[MACE-MPA-0 (machine-learned potential)] Ta2VCN2 in P3m1: V/N = 10.4 Å3/atom